We ran r2SCAN+rVV10 on an Al atom (in C4H10Al; bonded to 2 C, and to 2 F of the surface) of reacted AlEt3 (split into C4H10AlF (with F from the slab, on F) and C2H5 (on Si)) on β-Si3N4 (0001) surface holding 6.0 F atoms and 6.0 NH species per nm² (adsorbed at a surface density of 0.67 × 10¹⁴ per cm²) (remark: other products may be lower) and found that its shortest Al-C bond distance is 1.95 Å, its max. Al-C bond distance is 1.96 Å, its min. Al-F bond length (to surface) is 1.68 Å, its max. Al-F bond length (adsorbate-substrate) is 2.05 Å and its vertical offset Δz from the highest non-H atom of the pre-adsorption surface is 2.0 Å.